TiTa$_2$NbS$_8$ (No. 10), +3.6% shear strain between [100] and [001]; r²SCAN+D3(BJ); DOS within ~0.4 eV of E$_F$: 0.471 states/eV per atom; energy relative to the unstrained structure: 1.392 meV atom⁻¹; τ$_{shear}$: 0.640 GPa
ZrSnPt$_3$Se$_{10}$ (No. 156), -0.8% biaxial strain in the (0001) plane; GFN1-xTB (tight binding) (remark: doubtful: it relaxed to a cell whose proportions differ from the given one's by over 8%); DOS within ~0.4 eV of E$_F$: 0.556 states/eV per atom; energy relative to the unstrained structure: 0.911 meV atom⁻¹; mean biaxial stress (tension positive): -0.748 GPa
Co$_2$Ni$_3$Pt$_5$Cu$_6$ (No. 1), P1 order with 47% unlike pairs; BEEF-vdW; DOS within ~0.4 eV of E$_F$: 0.988 states/eV per atom; degree of spin polarisation around E$_F$: -43.01 %; largest local spin magnetic moment μ$_{spin}$: 1.819 μ_B
Sr$_3$MnBi$_2$O$_9$ (No. 164); HLE17; DOS within ~0.4 eV of E$_F$: 0.093 states/eV per atom; degree of spin polarisation around E$_F$: 4.30 %; largest local spin magnetic moment μ$_{spin}$: 3.340 μ_B
Sn$_6$Ge$_5$Si (No. 156); rSCAN; DOS within ~0.4 eV of E$_F$: 0.154 states/eV per atom
Zr$_3$TiCo$_4$Ge$_4$ (No. 6), +1.6% uniaxial strain along [100]; DFT (LDA); DOS within ~0.4 eV of E$_F$: 0.739 states/eV per atom
UAg$_2$Si$_2$ (No. 139); PBEsol+SOC; DOS within ~0.4 eV of E$_F$: 1.297 states/eV per atom; largest local spin magnetic moment μ$_{spin}$: 1.825 μ_B; max. abs. orbital moment on a single atom: 2.474 μ_B
TaSiC$_2$ (No. 156), -1.6% biaxial strain in the (0001) plane; DFT-PBEsol; DOS within ~0.4 eV of E$_F$: 0.349 states/eV per atom; energy relative to the unstrained structure: 8.591 meV atom⁻¹; mean biaxial stress (tension positive): -7.048 GPa